r2SCAN+rVV10 run on a-HfO2 (initially 6.7 OH/nm²) with 6.7 OH/nm² replaced by Br, 1.20 nm² surface cell (remark: a rebuilt layer, which a real surface needn't reach; from a provisional projection; one patch of a glass that a learned potential made) finished: mean ICOHP of the intact back bonds to O before the modification (surface Hf bonded to 1 Br of the added atoms) = -4.86 eV, mean ICOHP of the intact back bonds to O after the modification (surface Hf bonded to 1 Br of the added atoms) = -4.73 eV